Simulation summary

Crystal & Space group & Method & Computed direct gap E$_g$^dir [eV] & Bandgap calculated with spin–orbit coupling (SOC) [eV] \\
\hline
SnY$_2$Te$_4$ & C2/m & r2SCAN+rVV10 & 1.11 & 0.54 \\